Simulation summary

Calculations on a defect pair of an aluminum dopant on a zirconium site and an aluminum dopant on a zirconium site in monoclinic zirconium(IV) oxide (charge -1, spin 1/2, about C1 symmetry, nucleus: Zr with 7 O at 2.03 to 2.33 Å, 2.22 Å from the atom with the most spin) with PBEsol on HSE06 geometries (remark: this charge is never the stable one) yield a quadrupole coupling eQVzz/h of ⁹¹Zr of 33.2 MHz and a net spin on the atom (in its Voronoi cell) of -0.005 electrons.
With PBEsol ΔSCF on r2SCAN+rVV10 geometries, we obtain for a C atom (in C10H29N4Ta; bonded to 3 H and N; one of 6 alike) of reacted Ta(NtBu)(NMe2)3 (turned into C10H29N4Ta (with H2 from the slab, on O)) on silanol-terminated SiO2 (α-cristobalite, (101) face) with 4.9 single ≡Si–OH sites per nm² (surface coverage 0.61 nm⁻²) (remark: not checked against measurements; other products may be lower) a core-level C 1s binding-energy shift (relative to C bonded to 3 H and N in gaseous Ta(NtBu)(NMe2)3, a mean over 6 such atoms) of 0.61 eV.
Calculations on interstitial aluminum in ferroelectric orthorhombic hafnium(IV) oxide with r2SCAN yield a Bader charge of the Al atom (defect charge -2) of 1.94 e and a Bader charge of the Al atom (defect charge -3) of 1.92 e.
With r2SCAN+rVV10, we obtain for ZrCl4 on the bare Si(111) (2×2) adatom–rest-atom surface (molecularly adsorbed at 0.65 per nm²) (remark: partly dissociated, with a bond stretched by over 18%; at best metastable, as a reacted form is lower in r2SCAN+rVV10) a deformation energy of the surface of 0.35 eV, a deformation energy of the adsorbate of 2.71 eV, an interaction energy of the deformed adsorbate and surface of -4.38 eV, a nonlocal dispersion term of the adsorption energy of -0.43 eV, a zero-point energy change on adsorption of 0.01 eV and a highest harmonic wavenumber of the adsorbate of 403 cm-1.